Computed values

CdCuBi4S8 (C2/m) by MACE-MPA-0 (machine-learned potential) -> formation energy -0.34 eV per atom
monoclinic AsSc5Te5 (C2/m), neutral tellurium-on-scandium antisite defect (site 1 of 3), 33-atom cell by HSE06 -> density of states within about 0.4 eV of the Fermi level 0.250 states/eV per atom
orthorhombic gold tin antimonide (AuSn4Sb3) (Pmn21), (010) surface plane, 8.0 Å film by HSE06 -> calculated band gap 0.68 eV
trigonal lithium calcium gallium fluoride (LiCaGaF6) (P312) by HSE06 -> volume 12.3 Å³ per atom
SrPb2F6 (Immm), neutral Sr interstitial, 36-atom cell, from the pure elements by HSE06 -> formation energy -0.69 eV
Ag6InAl (R-3), Pb substituting for In, 1 in 4 by r2SCAN+SOC -> density of states within about 0.4 eV of the Fermi level 0.270 states/eV per atom
orthorhombic intermetallic Ca2Pt3InGa4 (C222), zinc substituting for gallium (site 1 of 3), 1 in 12 by optB88-vdW (remark: doubtful: it includes the strain energy of another functional's geometry) -> substitution energy 0.27 eV
tetragonal intermetallic Zr2FeIn (P4/mmm) by PBEsol -> formation energy -0.26 eV per atom